r2SCAN meta-GGA predicts that Sn3PbSi2 [Imm2] has a volume of 30.7 Å3/atom.